First-principles data

* O atom in an interstitial site of the asymmetric 86° (8 -9 1 5)/(4 -3 -1 -15) GB in hcp Ru, site ranked 11 of 143 from the most stable by a learned potential, 0.97 solute atoms per nm²: DFT (r2SCAN) shortest O–Ru interatomic distance 2.01 Å, net Bader charge of the O solute atom -1.01 e, Voronoi volume of the O solute 10.9 Å3